compound; system; method; remark; result
dissociative electron attachment to gas-phase TaOCl2 yielding TaCl2⁻ + O; -; B2GP-PLYP-D3(BJ)//ωB97X-D3(BJ); "not checked against measurements; a ground state's spin is unsure"; thermochemical threshold Eth(0 K) 6.71 eV
amorphous Ga2O3; "O atom (bonded to 3 Ga; 2.32 Å from the defect) at interstitial H (charge +1; as a hydroxyl; nearest metals Ga at 2.3 Å, Ga at 2.4 Å, Ga at 2.5 Å, Ga at 2.7 Å and Ga at 3.1 Å)"; DFT (r2SCAN); "not checked against measurements; a learned potential made the glass; without the cell's charged background, about 0.2 eV higher per unit of positive charge; with the core hole its sign may differ"; "O 1s XPS binding energy shift (initial-state approximation) referenced to the mean of all O sites in the defect-free film 0.43 eV; initial-state contribution to the O 1s binding energy shift, referenced to the same atom with no defect present -0.11 eV"
gas-phase dissociative ionization e⁻ + AlMeCl2 → AlCl2⁺ + CH3 + 2 e⁻; -; r2SCAN-D4//ωB97X-D3(BJ); not checked against measurements; thermochemical threshold Eth(0 K) 11.25 eV
Ge–Si bond oxidation in GeH(GeH3)2-SiH3 (SiGe model cluster) by aqueous HO2⁻; 3 further explicit waters, etchant at 1 mol/L, multistep oxidation; B3LYP-D4/C-PCM; "this method missed its lab check; ωB97M-V's barriers for Ge and SiGe are far above those from measured etch rates"; free-energy increase ΔG at 25 °C between the two states identified by ωB97M-V as setting the barrier 49.7 kJ/mol